Simulation summary

r2SCAN+U predicts that tetragonal MoReO$_{6}$ in P4/nmm has a volume of 13.5 Å3/atom.
r2SCAN+rVV10 gives monoclinic Li$_{4}$ZrO$_{3}$(O$_{2}$) in C2/m a volume of 9.3 Å3/atom.